* Se2PtS6 (space group #12): HSE06+D3 density 4.779 g/cm³, mean distance to the nearest neighbour 2.393 Å, lattice constant a 12.02 Å, lattice constant b 3.502 Å, lattice constant c 10.13 Å, β of the conventional cell 117.2 °
* ErAuSn(10-10) surface (space group #186), film 4.0 angstroms in thickness: DFT (PBEsol) work function 4.17 eV
* Rb2VCl3F (space group Immm), (100) surface, 6.3 Å film: PBEsol+DMFT (remark: not the ground state) calculated band gap 2.88 eV
* NbIr8 (space group #139): PET-OMAD-S (machine-learned potential) volume 14.3 Å³/atom